Computed values

At the r2SCAN+D3(BJ) level, a neutral O interstitial in In8Te3Se4S [Pm] (32-atom cell) shows a largest displacement of a host atom of 0.490 Å. At the HSE06 level, a neutral Zn interstitial (Zn_i) in Zn4SSe2Te [Amm2, No. 38] (32-site supercell) shows a largest displacement of a host atom of 0.898 Å. At the r²SCAN level, a neutral Ge interstitial in Ba2GeO2Te2 [P21/m] (28-atom cell) shows a largest displacement of a host atom of 0.498 Å. At the r²SCAN level, a neutral Co vacancy in TiCoAl [I4mm] (27-atom cell) shows a largest displacement of a host atom of 0.115 Å. At the r²SCAN level, a neutral O interstitial in SrPdAg4 [P-6m2] (36-atom cell) shows a largest displacement of a host atom of 0.062 Å. At the r²SCAN level, a neutral F interstitial in MgCd5S6 [R3] (24-atom cell) shows a largest displacement of a host atom of 0.406 Å. At the r²SCAN level, a neutral N vacancy defect (v_N) (next to 1 Mo and 3 Nb) in Al3MoNb2N6 [P3m1, No. 156] (48-site supercell) (remark: doubtful: the cells may differ in a second way, such as a distortion that only some of them made, so their differences needn't come from the stated change) shows a largest displacement of a host atom of 0.550 Å. At the r²SCAN level, a neutral N interstitial in Hf3Rh2NiGa2Al [Cm] (27-atom cell) shows a largest displacement of a host atom of 0.297 Å.